Computed values

Q: What does hybrid DFT (HSE06) give for the molecular O2 interstitial defect in low-density a-InGaZnO4 (5.24 g/cc) (at a site beside a void where it rests at charge 0 as a triplet O2 molecule, with O bonded to no metal, and O bonded to no metal) (remark: a learned potential made the glass; not checked against measurements, and a related check on crystals missed; one site in one model)?
A: The trap depth E_c − E_t (0/2−) is 0.21 eV, the trap depth E_c − E_t (0/1−) is -0.27 eV and the trap depth E_c − E_t (1−/2−) is 0.68 eV.